vacancy-ordered double perovskite Cs₂SnBr₆ by PBEsol+D3(BJ)-ATM → lowest optical phonon at the zone centre (negative if imaginary) 37.37 cm⁻¹, birefringence (extraordinary less ordinary index) 0.000
AcCuTeO6 (P312), +3.6% shear strain between [11-20] and [0001] by r²SCAN → largest spin moment on one atom 1.030 μB, energy relative to the unstrained cell 3.423 meV/atom, shear stress 2.227 GPa